Calculated properties

Ag2 Ge1 S4 Sn1 in Pmn2₁, no. 31; r2SCAN; vibrational frequency with the highest IR intensity: 368 cm⁻¹; integrated intensity of the strongest infrared absorption band: 957 km/mol; combined IR intensity of all vibrational modes: 3008 km/mol; maximum polar-mode LO frequency ωLO: 405 cm⁻¹
CdSeO4 in Pmn21, electrons; HSE06+SOC; (PF/τ)_max (300 K): 2.5 ×10¹⁰ W/(m K² s); (PF/τ)_max (600 K): 6.9 ×10¹⁰ W/(m K² s); (PF/τ)_max (900 K): 12 ×10¹⁰ W/(m K² s)
Sn5 Y2 in Pmmn, no. 59; r2SCAN; critical temperature for superconductivity with Coulomb parameter μ* = 0.10: 0.79 K; critical temperature for superconductivity with Coulomb parameter μ* = 0.16: 0.15 K
B2 O6 Si1 Sr1 in R-3, no. 148; r2SCAN; square root of the c-axis mean-square displacement (MSD) of Sr at 298 K: 0.076 Å; Sr RMS displacement ⊥ c at 298 K: 0.086 Å; square root of the c-axis mean-square displacement (MSD) of Si at 298 K: 0.072 Å; Si RMS displacement ⊥ c at 298 K: 0.055 Å; square root of the c-axis mean-square displacement (MSD) of B at 298 K: 0.076 Å; B RMS displacement ⊥ c at 298 K: 0.061 Å
Cd1 Li2 S4 Sn1 in Pmn2₁, no. 31; r2SCAN; average LO phonon energy: 38 meV
NaCl-type lanthanum nitride, CB electrons; r2SCAN+SOC (remark: The undoped crystal's own electrons and holes change the coefficient by 10 μV/K or more up to 10¹⁹ per cm³ at 300 K, up to 10²⁰ at 600 K and up to 10²⁰ at 900 K, and the second set's often at heavier doping and lower temperature too. Those values hang on the gap, and on giving electrons and holes the same relaxation time. r2SCAN usually makes a gap too narrow. HSE06 gives these bands a gap of 0.65 eV); Seebeck coefficient at 600 K and a carrier concentration of 1e+18 cm⁻³: -82 μV/K; Seebeck coefficient at 600 K and a carrier concentration of 1e+19 cm⁻³: -115 μV/K; Seebeck coefficient at 600 K and a carrier concentration of 1e+20 cm⁻³: -151 μV/K; Seebeck coefficient at 600 K and a carrier concentration of 1e+21 cm⁻³: -54 μV/K
Ca(SCN)₂·2H₂O in Pnma, no. 62, CB electrons; r2SCAN+SOC; Seebeck coefficient at room temperature and a carrier concentration of 1e+18 cm⁻³: -662 μV/K; Seebeck coefficient at room temperature and a carrier concentration of 1e+19 cm⁻³: -464 μV/K; Seebeck coefficient at room temperature and a carrier concentration of 1e+20 cm⁻³: -271 μV/K; Seebeck coefficient at room temperature and a carrier concentration of 1e+21 cm⁻³: -112 μV/K
Bi1 O1 Sb1 Sr4 in I4mm, no. 107, mobile holes (h⁺); r2SCAN+SOC (remark: The undoped crystal's own electrons and holes change the coefficient by 10 μV/K or more up to 10¹⁸ per cm³ at 900 K, and the second set's often at heavier doping and lower temperature too. Those values hang on the gap, and on giving electrons and holes the same relaxation time. r2SCAN usually makes a gap too narrow. HSE06 gives these bands a gap of 1.11 eV); (PF/τ)_max (300 K): 4.6 ×10¹⁰ W/(m K² s); (PF/τ)_max (600 K): 12 ×10¹⁰ W/(m K² s); (PF/τ)_max (900 K): 20 ×10¹⁰ W/(m K² s)
Na₄Ga₃Ge₃O₁₂Cl sodalite, T/K = 300; r2SCAN; median mean free path Λ of thermal energy carriers: 65 nm; v_median of heat-carrying phonons: 2.4 km/s; median τ of heat-carrying phonons: 21 ps
Ga1 La5 Se8 in I-4, no. 82; r2SCAN and r2SCAN+rVV10; electronic contribution to the dielectric constant: 9.03; lattice contribution to the static dielectric constant: 20.9; refraction index: 3.00; Δn: 0.051; reflectivity below the band gap: 0.251; electronic polarizability: 64.7 Å³ per formula unit
Al2 O7 Sb2 Sr1 in R32, no. 155; r2SCAN; calculated direct band gap: 3.96 eV; calculated electronic band gap Eg with SOC included: 3.72 eV
B19 WIr in Pmma; r2SCAN; F_vib including zero-point energy at 50 K: 27 meV/atom; F_vib including zero-point energy at 100 K: 24 meV/atom; F_vib including zero-point energy at 200 K: 4 meV/atom; F_vib including zero-point energy at 298 K: -26 meV/atom; F_vib including zero-point energy at 600 K: -164 meV/atom; F_vib including zero-point energy at 1000 K: -406 meV/atom
Nb1 O4 Sn1 in Cm, no. 8; HSE06; electronic contribution to the dielectric constant: 5.31; refraction index: 2.30; Δn: 0.046; reflectivity below the band gap: 0.156; electronic polarizability: 11.2 Å³ per formula unit
Ag7 F12 Ni1 in R-3, no. 148; r2SCAN+U; centroid of the Ag-projected phonon DOS: 108 cm⁻¹; centroid of the Ni-projected phonon DOS: 230 cm⁻¹; centroid of the F-projected phonon DOS: 223 cm⁻¹
Bi1 Mg1 O3 in R3, no. 146, T/K = 600; r2SCAN; phonon frequency at 50% of cumulative κ_lat (grain size 100 nm): 50 cm⁻¹; phonon frequency at 90% of cumulative κ_lat (grain size 100 nm): 223 cm⁻¹
CaLu2O4 in Cmcm; r2SCAN; centroid of the Ca-projected phonon DOS: 211 cm⁻¹; centroid of the Lu-projected phonon DOS: 140 cm⁻¹; centroid of the O-projected phonon DOS: 399 cm⁻¹
MnCrNbO6 in P42nm; r2SCAN+U and HSE06; vibrational frequency with the highest IR intensity: 440 cm⁻¹; integrated intensity of the strongest infrared absorption band: 3050 km/mol; combined IR intensity of all vibrational modes: 13767 km/mol; maximum polar-mode LO frequency ωLO: 801 cm⁻¹
HgO (mercuric oxide) in P3₂21, no. 154; r2SCAN+SOC; undoped Seebeck coefficient α at 900 K (scattering rate ∝ DOS): -879 μV/K
Mg1 Tl1 Y1 in P-62m, no. 189, CB electrons; HSE06+SOC; Seebeck coefficient at 600 K and a carrier concentration of 1e+18 cm⁻³: -35 μV/K; Seebeck coefficient at 600 K and a carrier concentration of 1e+19 cm⁻³: -36 μV/K; Seebeck coefficient at 600 K and a carrier concentration of 1e+20 cm⁻³: -42 μV/K; Seebeck coefficient at 600 K and a carrier concentration of 1e+21 cm⁻³: -53 μV/K
C₄H₈Li₂O₈ in P-1, no. 2, CB electrons; r2SCAN+SOC (remark: The electrons are so heavy that they may hop rather than move in bands, which the calculation assumes); (PF/τ)_max (300 K): 5.8 ×10¹⁰ W/(m K² s); (PF/τ)_max (600 K): 5.5 ×10¹⁰ W/(m K² s); (PF/τ)_max (900 K): 5.0 ×10¹⁰ W/(m K² s)
Pb2Sb2O7 in Ima2; r2SCAN; n (E ∥ a): 2.217; refractive index for light polarized along the b axis: 2.244; refractive index for light polarized along the c axis: 2.227
Cd1 Hg1 Se1 Te1 in R3m, no. 160; r2SCAN+rVV10; calculated electronic band gap: 0.00 eV
hexagonal vanadium diboride; r2SCAN; centroid of the V-projected phonon DOS: 283 cm⁻¹; centroid of the B-projected phonon DOS: 672 cm⁻¹
AgAlGeSe4 in I-4; r2SCAN+rVV10 (remark: without LO-TO splitting); maximum zone-center phonon frequency (no LO-TO splitting): 355 cm⁻¹